First-principles data

We ran r²SCAN+SOC on the cesium lithium fluoride CsLi2F3 (space group Immm) and found that its mean atomic volume is 13.4 Å³ per atom.

We ran r²SCAN on chalcopyrite zinc germanium arsenide ((110) biaxial strain, ε = +1.2%) and found that its calculated minimum direct band gap is 0.482 eV. In experiments on unstrained ZnGeAs2 (chalcopyrite, I-42d), the band gap is 1.15 eV (at Γ).

When Be4SO3 (space group P-43m) is calculated with AM05 (remark: doubtful), the hole effective mass (harmonic mean over directions) is 0.676 mₑ.

When InGa2PAs2 (space group Cm) is calculated with GGA-PBEsol (remark: without LO-TO splitting), the top zone-centre optical mode is 347 1/cm.

When Ni2SnO4 (space group Fd-3m) (on the lattice of Ni2GeO4) is calculated with HSE, the calculated energy gap is 2.29 eV.

When VPdS2 (space group P-6m2) is calculated with RPA@r²SCAN (remark: doubtful: it includes the strain energy of another functional's geometry), the ΔHf is -0.83 eV per atom.

We ran GGA-PBEsol on the magnesium tin telluride Mg2SnTe3 (space group P-3m1) and found that its mean atomic volume is 27.7 Å³ per atom.

When the hafnium zirconium nitride Hf2ZrN (space group C2) is calculated with PET-OMat-S (machine-learned potential), the bulk modulus B0 is 140 GPa.

When intermetallic Rh2In3 (space group P-3m1) (-1.6% [0001] uniaxial strain) is calculated with HISS, the calculated energy gap is 0.00 eV.

When AgZn2GaSe4 (space group I-42m) (+2.4% uniaxial strain along [110]) is calculated with GGA-PBEsol, the mean atomic volume is 23.5 Å³ per atom.

When TaGaSeCl4 (space group C2) is calculated with DD-PBE0, the calculated energy gap is 2.96 eV.

We ran r²SCAN on ZnAgGaSe2S (space group P1) and found that its electron effective mass m* is 0.13 mₑ.

When HfW (space group P21/m) (on the lattice of TiW) is calculated with GGA-PBEsol, the density of electronic states g(E) within roughly 0.2 eV on either side of the Fermi level is 0.906 states/eV per atom, the average vF is 4.574 10⁵ m/s, the direction-averaged Drude plasma frequency is 6.858 eV and the directionally averaged resistivity–mean free path product is 6.382 10⁻¹⁶ Ω m².

When Ba2O5I (space group C2) (same cell size and shape as Sr2O5I) is calculated with r²SCAN (remark: doubtful: two programs disagree under PBEsol), the average distance from each atom to its closest neighbor is 2.027 Å.

We ran DFT-LDA on KNaLiAsS4 (space group I-4) and found that its bulk modulus B0 is 31 GPa.

We ran SevenNet-l3i5 (machine-learned potential) on the zinc niobium fluoride ZnNbF6 (space group P312) and found that its frequency of the lowest Γ-point optical mode (negative values denote imaginary frequencies) is 86.83 1/cm.

We ran PET-OMat-S (machine-learned potential) on Mg3Zn3S4Te2 (space group P3m1) and found that its frequency of the lowest Γ-point optical mode (negative values denote imaginary frequencies) is 26.46 1/cm, its orientation-averaged phonon thermal conductivity at 300 K is 4.047 W/m·K, its κph(300 K) perpendicular to the c axis is 4.639 W/m·K, its lattice thermal conductivity κL along c at 300 K is 2.862 W/m·K and its average lattice thermal conductivity of the isotopically pure crystal at 300 K is 4.160 W/m·K.

We ran GGA-PBEsol on Ti4ZrC4 (space group I4/m) and found that its calculated energy gap is 0.00 eV.

When Rb2HfBr4I2 (space group C2/m) (-2.4% [010] uniaxial strain) is calculated with GGA-PBEsol, the mean atomic volume is 36.0 Å³ per atom.

We ran HSE on RbPBr6 (space group C2/m) (remark: without LO-TO splitting) and found that its top zone-centre optical mode is 377 1/cm.

We ran r²SCAN on intermetallic Cu2In (space group Fd-3m) and found that its cell parameter a is 7.056 Å, its density ρ is 9.148 g cm⁻³ and its average distance from each atom to its closest neighbor is 2.638 Å.

We ran PET-OMAD-S (machine-learned potential) on InGa3As2Sb2 (space group Amm2) and found that its frequency of the lowest Γ-point optical mode (negative values denote imaginary frequencies) is 40.56 1/cm.

We ran r²SCAN on AlBNP (space group Pmc2_1) ((100) biaxial strain, ε = +3%) and found that its cell parameter a is 3.181 Å, its b is 5.885 Å, its cell length c is 5.170 Å, its density ρ is 2.840 g cm⁻³, its average distance from each atom to its closest neighbor is 1.798 Å and its minimum first-shell coordination distance d_min of Al is 1.920 Å.

We ran SevenNet-0 (machine-learned potential) on the magnesium yttrium carbide MgY3C (space group Pm-3m) (+3% [110] uniaxial strain) and found that its strain energy is 4.727 meV/atom and its axial stress under uniaxial loading (tensile positive) is 2.071 GPa.

We ran GGA-PBEsol on magnesium orthosilicate (Mg2SiO4) (space group Fddd) and found that its calculated energy gap is 4.07 eV. Experiment gives Mg2SiO4 (forsterite, Pnma) a band gap of 8.8 eV (298 K, approximate value).

When LiGaSTe (space group Cc) is calculated with MACE-MPA-0+D3(BJ) (machine-learned potential) (remark: without LO-TO splitting), the top zone-centre optical mode is 405 1/cm.

We ran r²SCAN on the magnesium zinc cadmium telluride MgZnCd2Te4 (space group Amm2) and found that its electron effective mass m* is 0.12 mₑ.

We ran r²SCAN on the zinc hafnium oxide ZnHfO3 (space group R3c) (same cell size and shape as ZnTiO3) and found that its calculated minimum direct band gap is 4.833 eV.

We ran rVV10 on the barium bismuth oxide BaBi2O4 (space group C2/m) ((100) biaxial strain, ε = +2.4%) and found that its mean atomic volume is 20.3 Å³ per atom.

When intermetallic MnAu5 (space group Cmmm) is calculated with PET-OMat-S (machine-learned potential), the ΔHf is -0.07 eV per atom.

When SnGeSi4 (space group I-4m2) is calculated with DFT-LDA, the ΔHf is 0.08 eV per atom.

When intermetallic ScMgPt2Al (space group I-4m2) is calculated with HSE, the density of electronic states g(E) within roughly 0.2 eV on either side of the Fermi level is 0.416 states/eV per atom.